First-principles data

CsTa₉W₄GaBi₄ [Pmmm]
functional: DFT-r2SCAN
ω_p,min over all directions: 0.15 eV
maximum directional plasma frequency ω_p,max: 2.24 eV
ω_p,a: 2.21 eV
unscreened plasma frequency along b: 2.24 eV
plasma energy along the c direction: 0.15 eV
√⟨v_F²⟩: 3.29 10⁵ m/s

Cr₃SnC₆SbTe₂ [P3m1]
functional: DFT-r2SCAN
ω_p,min over all directions: 0.04 eV
maximum directional plasma frequency ω_p,max: 3.57 eV
ω_p,a: 3.57 eV
unscreened plasma frequency along b: 3.57 eV
plasma energy along the c direction: 0.04 eV
√⟨v_F²⟩: 5.21 10⁵ m/s

Ta2W2As [P4mm]
functional: DFT-r2SCAN
ω_p,min over all directions: 3.34 eV
maximum directional plasma frequency ω_p,max: 4.35 eV
ω_p,a: 4.35 eV
unscreened plasma frequency along b: 4.35 eV
plasma energy along the c direction: 3.34 eV
√⟨v_F²⟩: 5.68 10⁵ m/s

Zr₂NbGe₂ [P4/mbm]
functional: DFT-r2SCAN
ω_p,min over all directions: 3.21 eV
maximum directional plasma frequency ω_p,max: 3.57 eV
ω_p,a: 3.57 eV
unscreened plasma frequency along b: 3.57 eV
plasma energy along the c direction: 3.21 eV
√⟨v_F²⟩: 4.79 10⁵ m/s

CdSn4Te5 [I4/m]
functional: r2SCAN+rVV10
ω_p,min over all directions: 1.47 eV
maximum directional plasma frequency ω_p,max: 1.74 eV
ω_p,a: 1.74 eV
unscreened plasma frequency along b: 1.74 eV
plasma energy along the c direction: 1.47 eV
√⟨v_F²⟩: 6.97 10⁵ m/s